Crystal	Space group	Method	Result
tetragonal YSc₄Ru₅	P4/mmm	r2SCAN	imaginary part of the interband dielectric function at 3 eV 11; imaginary part of the interband dielectric function at 5 eV 11
cubic ScMgFe₄	F4̄3m	r2SCAN	imaginary part of the interband dielectric function at 3 eV 13; imaginary part of the interband dielectric function at 5 eV 5.9
orthorhombic CuGa	Pnma	r2SCAN	imaginary part of the interband dielectric function at 0.5 eV 49; imaginary part of the interband dielectric function at 0.75 eV 50; imaginary part of the interband dielectric function at 1 eV 41; imaginary part of the interband dielectric function at 1.25 eV 36; imaginary part of the interband dielectric function at 1.5 eV 32; imaginary part of the interband dielectric function at 2 eV 38
tetragonal MgPt₄Zn₂Ge	P4/mmm	r2SCAN	imaginary part of the interband dielectric function at 3 eV 13; imaginary part of the interband dielectric function at 5 eV 6.7
tetragonal Pb₃SnSe₄	P4/mmm	r2SCAN+rVV10	imaginary part of the interband dielectric function at 3 eV 36; imaginary part of the interband dielectric function at 5 eV 4.2
YZr2Sn	Cmcm	r2SCAN	imaginary part of the interband dielectric function at 3 eV 14; imaginary part of the interband dielectric function at 5 eV 8.5
tetragonal Rh₅IrPt₄	P4/mmm	r2SCAN	imaginary part of the interband dielectric function at 0.5 eV 220; imaginary part of the interband dielectric function at 0.75 eV 97; imaginary part of the interband dielectric function at 1 eV 63; imaginary part of the interband dielectric function at 1.25 eV 46; imaginary part of the interband dielectric function at 1.5 eV 39; imaginary part of the interband dielectric function at 2 eV 27
Ca2YSnN	P4/mmm	r2SCAN	imaginary part of the interband dielectric function at 3 eV 11; imaginary part of the interband dielectric function at 5 eV 8.1
ScTe3	Cmcm	r2SCAN+rVV10	imaginary part of the interband dielectric function at 0.5 eV 21; imaginary part of the interband dielectric function at 0.75 eV 31; imaginary part of the interband dielectric function at 1 eV 20; imaginary part of the interband dielectric function at 1.25 eV 8.8; imaginary part of the interband dielectric function at 1.5 eV 6.4; imaginary part of the interband dielectric function at 2 eV 10
tetragonal MgNi₇P₂	I4/mmm	r2SCAN	imaginary part of the interband dielectric function at 0.5 eV 53; imaginary part of the interband dielectric function at 0.75 eV 38; imaginary part of the interband dielectric function at 1 eV 42; imaginary part of the interband dielectric function at 1.25 eV 37; imaginary part of the interband dielectric function at 1.5 eV 31; imaginary part of the interband dielectric function at 2 eV 20
tetragonal Ag₂AuSnSe₄	I4̄2m	r2SCAN+rVV10	imaginary part of the interband dielectric function at 3 eV 3.7; imaginary part of the interband dielectric function at 5 eV 6.1
orthorhombic TiNi₂Cu	Pmmn	r2SCAN	imaginary part of the interband dielectric function at 3 eV 22; imaginary part of the interband dielectric function at 5 eV 7.5
orthorhombic AgZn₃	Imm2	r2SCAN	imaginary part of the interband dielectric function at 0.5 eV 35; imaginary part of the interband dielectric function at 0.75 eV 15; imaginary part of the interband dielectric function at 1 eV 12; imaginary part of the interband dielectric function at 1.25 eV 8.6; imaginary part of the interband dielectric function at 1.5 eV 12; imaginary part of the interband dielectric function at 2 eV 28
orthorhombic VCoNiIr	Pmmm	r2SCAN	imaginary part of the interband dielectric function at 3 eV 25; imaginary part of the interband dielectric function at 5 eV 6.9
tetragonal Ca₂Rh₅InB₂	P4/mbm	r2SCAN	imaginary part of the interband dielectric function at 0.5 eV 76; imaginary part of the interband dielectric function at 0.75 eV 29; imaginary part of the interband dielectric function at 1 eV 27; imaginary part of the interband dielectric function at 1.25 eV 19; imaginary part of the interband dielectric function at 1.5 eV 15; imaginary part of the interband dielectric function at 2 eV 16
Y2Ga3Ge	Pmm2	r2SCAN	imaginary part of the interband dielectric function at 3 eV 13; imaginary part of the interband dielectric function at 5 eV 9.6